Computed values

## Sn2GeC (C2/m)
r2SCAN results
mass per unit volume: 6.095 g cm⁻³
mean nearest-neighbour distance: 2.125 Å
a-axis lattice constant: 13.14 Å
lattice constant b: 3.902 Å
length of lattice vector c: 6.914 Å
lattice parameter β (conventional cell): 98.25 deg

## Sc5Sb2As2S (Imm2)
r2SCAN results
mass per unit volume: 4.896 g cm⁻³
mean nearest-neighbour distance: 2.747 Å
a-axis lattice constant: 3.943 Å
lattice constant b: 5.637 Å
length of lattice vector c: 19.84 Å
average distance from As to its 6 nearest neighbors: 2.777 Å

## Ti3FeCoZn (I4/mmm)
r2SCAN results
remark: doubtful
mass per unit volume: 6.387 g cm⁻³
mean nearest-neighbour distance: 2.598 Å
a-axis lattice constant: 4.292 Å
length of lattice vector c: 18.27 Å
average distance from Fe to its 8 nearest neighbors: 2.594 Å
average distance from Co to its 8 nearest neighbors: 2.594 Å

## GaB5N6 (P-62m)
r²SCAN+rVV10 results
mass per unit volume: 3.022 g cm⁻³
mean nearest-neighbour distance: 1.487 Å
a-axis lattice constant: 4.537 Å
length of lattice vector c: 6.406 Å
average distance from B to its 3 nearest neighbors: 1.469 Å
average distance from Ga to its 3 nearest neighbors: 1.759 Å